Rb4Li2BiSb in Amm2 by HSEsol -> transverse wave speed cT in a polycrystalline solid 1.412 km s⁻¹, Debye temperature (elastic) 138.0 K